Calculated properties

We ran optB86b-vdW on Nb2TiSnS8 (P-1) (remark: doubtful: it includes the strain energy of another functional's geometry) and found that its mixing enthalpy with respect to C2/m NbSnS4 and C2/m NbTiS4 is 37.07 meV per atom.